formula; symmetry; method; remark; density of states within about 0.4 eV of the Fermi level [states/eV per atom]
Ag2Au9CuIn3; P3m1; rev-vdW-DF2; -; 0.324
B2InP3; Cmcm; rev-vdW-DF2; doubtful; 0.267